dissociative electron attachment to gas-phase SnFI3 yielding SnFI2⁻ + I was studied in r2SCAN-D4//ωB97X-D3(BJ) (remark: not checked against measurements), where its thermochemical threshold at 0 K equals -1.58 eV.
Within CCSD(T)//ωB97X-D3(BJ), the gas-phase dissociative electron attachment e⁻ + HfCpH3 → HfCpH2⁻ + H (remark: not checked against measurements; a ground state's spin is unsure) is found to have a thermochemical threshold at 0 K of 2.83 eV.
Within ωB97M-V//ωB97X-D3(BJ), the gas-phase dissociative ionization e⁻ + tBuNH2 → (CH3)2CNH2 + CH3⁺ + 2 e⁻ (parent molecule: tert-butylamine) is found to have a thermochemical threshold at 0 K of 13.17 eV.
the gas-phase dissociative electron attachment e⁻ + SiEt2Cl → SiEt2⁻ + Cl was studied in r2SCAN-D4//ωB97X-D3(BJ) (remark: not checked against measurements), where its thermochemical threshold at 0 K equals 3.35 eV.
the reaction YCl3(PH3)(g) + e⁻ → YCl3⁻(g) + PH3⁺(g) + e⁻ was studied in r2SCAN-D4//ωB97X-D3(BJ) (remark: not checked against measurements), where its thermochemical threshold at 0 K equals 8.93 eV.
the gas-phase dissociative electron attachment e⁻ + LuI3 → LuI2 + I⁻ was studied in r2SCAN-D4//ωB97X-D3(BJ) (remark: not checked against measurements), where its thermochemical threshold at 0 K equals 0.84 eV.
the gas-phase dissociative ionization e⁻ + Mg(tBu)Cl → Mg(tBu)⁺ + Cl + 2 e⁻ was studied in PBE0-D3(BJ)//ωB97X-D3(BJ) (remark: not checked against measurements), where its thermochemical threshold at 0 K equals 10.92 eV.
Within r2SCAN-D4//ωB97X-D3(BJ), the gas-phase dissociative electron attachment e⁻ + Si(CH2Ph)(OMe)3 → Si(OMe)3 + CH2Ph⁻ (remark: not checked against measurements) is found to have a thermochemical threshold at 0 K of 2.46 eV.
Within CCSD(T)//ωB97X-D3(BJ), dissociative electron attachment to gas-phase AsFBr2 yielding Br⁻ and AsFBr (remark: not checked against measurements) is found to have a thermochemical threshold at 0 K of -0.61 eV.
dissociative electron attachment to gas-phase SbH3 yielding H⁻ and SbH2 was studied in PBE0-D3(BJ)//ωB97X-D3(BJ) (remark: not checked against measurements), where its thermochemical threshold at 0 K equals 2.13 eV.
the gas-phase dissociative ionization e⁻ + GaCl(NEt2) → GaCl⁺ + NEt2 + 2 e⁻ was studied in ωB97M-V//ωB97X-D3(BJ) (remark: not checked against measurements), where its thermochemical threshold at 0 K equals 10.65 eV.
the gas-phase dissociative electron attachment e⁻ + GaMe2(StBu) → GaMe2⁻ + StBu was studied in ωB97M-V//ωB97X-D3(BJ) (remark: not checked against measurements), where its thermochemical threshold at 0 K equals 2.63 eV.
the gas-phase ion-pair formation e⁻ + ZrCpCl2 → ZrCl2⁺ + Cp⁻ + e⁻ was studied in PBE0-D3(BJ)//ωB97X-D3(BJ) (remark: not checked against measurements), where its thermochemical threshold at 0 K equals 10.20 eV.
Within B2GP-PLYP-D3(BJ)//ωB97X-D3(BJ), the gas-phase dissociative electron attachment e⁻ + ZrEtCl → ZrCl + C2H5⁻ (remark: not checked against measurements; a ground state's spin is unsure) is found to have a thermochemical threshold at 0 K of 3.35 eV.
Within r2SCAN-D4//ωB97X-D3(BJ), the gas-phase electron-impact dissociative ionization e + RhCl(PF3)2 → RhCl(PF3)⁺ + PF3 + 2e (remark: not checked against measurements) is found to have a thermochemical threshold at 0 K of 10.90 eV.
Within PBE0-D3(BJ)//ωB97X-D3(BJ), the gas-phase dissociative electron attachment e⁻ + SnEt2 → SnEt⁻ + C2H5 (remark: not checked against measurements) is found to have a thermochemical threshold at 0 K of 1.09 eV.
Within r2SCAN-D4//ωB97X-D3(BJ), the gas-phase dissociative ionization e⁻ + InH3(AsH3) → InH3 + AsH3⁺ + 2 e⁻ (remark: not checked against measurements) is found to have a thermochemical threshold at 0 K of 10.06 eV.
the gas-phase dissociative electron attachment e⁻ + PdMe2 → PdMe⁻ + CH3 was studied in B2GP-PLYP-D3(BJ)//ωB97X-D3(BJ) (remark: not checked against measurements), where its thermochemical threshold at 0 K equals 0.99 eV.
the gas-phase dissociative ionization e⁻ + MoCp2Br2 → MoCp2Br + Br⁺ + 2 e⁻ was studied in ωB97M-V//ωB97X-D3(BJ) (remark: not checked against measurements), where its thermochemical threshold at 0 K equals 13.98 eV.
Within B2GP-PLYP-D3(BJ)//ωB97X-D3(BJ), the gas-phase dissociative ionization e⁻ + GeCl3(OMe) → GeCl2(OMe)⁺ + Cl + 2 e⁻ (remark: not checked against measurements) is found to have a thermochemical threshold at 0 K of 11.83 eV.
the gas-phase dissociative electron attachment e⁻ + TeH(OMe) → Te(OMe) + H⁻ was studied in B2GP-PLYP-D3(BJ)//ωB97X-D3(BJ) (remark: not checked against measurements), where its thermochemical threshold at 0 K equals 2.01 eV.
dissociative electron ionisation of an isolated Zr(O)H molecule giving neutral ZrO, H⁺ and 2 outgoing electrons was studied in r2SCAN-D4//ωB97X-D3(BJ) (remark: not checked against measurements; a ground state's spin is unsure), where its thermochemical threshold at 0 K equals 16.42 eV.
Within PBE0-D3(BJ)//ωB97X-D3(BJ), the electron-impact fragmentation of GaF3(C2H4) gas into the cation GaF2(C2H4)⁺ and the atomic anion F⁻ (remark: not checked against measurements) is found to have a thermochemical threshold at 0 K of 9.53 eV.
Within PBE0-D3(BJ)//ωB97X-D3(BJ), the reaction HfCl4(CO)(g) + e⁻ → HfCl4(g) + CO⁺(g) + 2e⁻ (remark: not checked against measurements) is found to have a thermochemical threshold at 0 K of 14.26 eV.
Within ωB97M-V//ωB97X-D3(BJ), the gas-phase ion-pair formation e⁻ + FeF3 → FeF2⁺ + F⁻ + e⁻ (remark: not checked against measurements) is found to have a thermochemical threshold at 0 K of 10.99 eV.
Within CCSD(T)//ωB97X-D3(BJ), the gas-phase dissociative electron attachment e⁻ + ZnH(OMe) → ZnH + OCH3⁻ (remark: not checked against measurements) is found to have a thermochemical threshold at 0 K of 2.34 eV.
Within ωB97M-V//ωB97X-D3(BJ), the gas-phase dissociative electron attachment e⁻ + AlMe3(py) → AlMe2(py)⁻ + CH3 (py: pyridine) (remark: not checked against measurements; a ground state's spin is unsure; spin-contaminated) is found to have a thermochemical threshold at 0 K of 2.91 eV.
dissociative electron attachment to gas-phase SiHCl3 yielding H⁻ and SiCl3 was studied in B2GP-PLYP-D3(BJ)//ωB97X-D3(BJ) (remark: not checked against measurements), where its thermochemical threshold at 0 K equals 3.30 eV.
Within PBE0-D3(BJ)//ωB97X-D3(BJ), dissociative electron attachment to gas-phase RuOBr yielding Br⁻ and RuO (remark: not checked against measurements; a ground state's spin is unsure) is found to have a thermochemical threshold at 0 K of -0.16 eV.
Within PBE0-D3(BJ)//ωB97X-D3(BJ), the gas-phase dissociative ionization e⁻ + Mo(PhEt)(CO) → Mo(CO)⁺ + PhEt + 2 e⁻ (PhEt: ethylbenzene) (remark: not checked against measurements) is found to have a thermochemical threshold at 0 K of 9.11 eV.
the gas-phase dissociative electron attachment e⁻ + SiMe3(CH2tBu) → SiMe3 + CH2tBu⁻ was studied in B2GP-PLYP-D3(BJ)//ωB97X-D3(BJ) (remark: not checked against measurements), where its thermochemical threshold at 0 K equals 3.66 eV.
the gas-phase dissociative electron attachment e⁻ + HfCp2(NH2) → HfCp2⁻ + NH2 was studied in ωB97M-V//ωB97X-D3(BJ) (remark: not checked against measurements), where its thermochemical threshold at 0 K equals 4.54 eV.